DFT results

## Y2NiAl4Ge2 (I4/mmm)
r2SCAN results
electronic density of states at the Fermi level N(E_F): 0.33 per eV per atom

## BaB2S4 (R-3c)
HSE06 results
calculated direct band gap: 3.97 eV
calculated band gap with SOC: 3.89 eV

## NaCr2AmO8 (I-4m2)
r2SCAN results
effective valence band density of states (300 K): 6.9e+20 cm^-3
E(VB) − E(VB−1) in the spin channel of the valence-band maximum: 0.01 eV
absolute VBM↑–VBM↓ separation: 1.76 eV

## C17H11NO (Pc)
r2SCAN with spin–orbit coupling results
spin splitting ΔE_VB: 0.00 meV
CB spin splitting: 0.00 meV

## CmHBr2 (P63/mmc)
r2SCAN+rVV10 results
magnitude of e²qQ/h at the Br site: 25.7 MHz
highest Br NQR frequency: 12.8 MHz

## Ca2BiGaO6 (P21/c)
r2SCAN with spin–orbit coupling results
r2SCAN gap with SOC: 1.93 eV

## Sc4NiC2Bi (P-6m2)
r2SCAN results
plasma energy: 3.62 eV
rms Fermi velocity ⟨v_F²⟩^(1/2): 4.99 ×10⁵ m/s
ρλ: 24.7 ×10⁻¹⁶ Ω m²
lowest free-carrier plasma energy: 0.80 eV
maximum plasma frequency: 4.40 eV
resistivity × MFP along the best axis: 17.1 ×10⁻¹⁶ Ω m²

## Mg2Be3(PO4)3(OH)·6H2O (P63)
HSE06 results
calculated band gap E_g: 7.43 eV